Calculated properties

[r2SCAN with HSE06 band edges] V2O5 in Cc, Ti on V's site, site 4a at 0.2 0.27 0.71, in the growth that favours it most: energy of formation for net charge +2 with the electron chemical potential at the VBM = -0.37 eV
[DFT-HSE06] Ga3Al2P3S3 in Pmm2, no. 25, sulfur monovacancy, Wyckoff position 1b at (0, 0.5, 0.22) (remark: further charges may be stable): trap level Et − Ev (2+/0) = 0.52 eV, trap depth Ec − Et (2+/0) = 2.15 eV
[DFT-r2SCAN] CaCu3Ni4O12 in Im-3, no. 204: spin-wave stiffness constant D = 761 meV Å², A_exch = 5.0 pJ/m
[r2SCAN + SOC] Hf3Fe8Zn in R3m, no. 160: μ_orb of Zn (spins ∥ c) = -0.002 μ_B, local orbital moment on Zn for spin quantisation along the a axis = -0.002 μ_B
[DFT-r2SCAN] Cu2Sc2Ge4O13 in P21/m: root-mean-square displacement of Cu along one axis at 0 K = 0.044 angstrom, root-mean-square displacement of Sc along one axis at 0 K = 0.041 angstrom, root-mean-square displacement of Ge along one axis at 0 K = 0.036 angstrom, root-mean-square displacement of O along one axis at 0 K = 0.059 angstrom
[r2SCAN + SOC] YTiAu4 in P4/mmm, no. 123: magnetocrystalline anisotropy constant = 0.055 MJ/m³, E_MCA = 0.039 meV per magnetic atom
[DFT-r2SCAN] CaLa3Ir in P21: EFG asymmetry parameter η at the Ca site = 0.10, main component Vzz of the EFG tensor at Ir = 25.4 ×10²¹ V/m², EFG asymmetry parameter η at the Ir site = 0.73
[r2SCAN with HSE06 band edges] ZnZrNb2O8 in P2, no. 3, niobium on the zirconium site, defect formation energy minimized over growth conditions: formation energy (EF = Eg/2) = -1.24 eV